DFT results

InGaZnO₄ in the amorphous phase, Zn atom (neighbours O at 1.88, 1.90 and 2.02 Å; H at 1.73 Å; nearest metal Zn at 2.71 Å; 1.73 Å from the defect) at interstitial H (charge 0; as H on metal; nearest metals Zn at 1.7 Å, Zn at 1.7 Å, Ga at 3.1 Å, Ga at 3.2 Å and Zn at 3.4 Å) / LAK on r2SCAN geometries (remark: a learned potential made the glass; the structure isn't a minimum in HSE06; this form is never the stable one in HSE06) / local s spin magnetization inside the PAW sphere -0.008 electrons / p spin population ρp inside the atom's PAW sphere 0.010 electrons / nd↑ − nd↓ in the atom's PAW sphere 0.058 electrons